r2SCAN+rVV10 gives a surface O atom (bonded to H and Si, and to Ta of the adsorbate; donating an H bond to O; 0.2 Å below the adsorbate-free surface's top heavy atom) beside intact adsorbed TaCl5 on α-cristobalite SiO2(101) with 4.9 single silanols per nm² (coverage 0.61 per nm²) a bond length O-H of 0.99 Å, a bond length O-Si of 1.68 Å, a bond length O-Ta (to the adsorbate) of 2.27 Å and a hydrogen-bond length from H to its acceptor (donated to O) of 1.94 Å.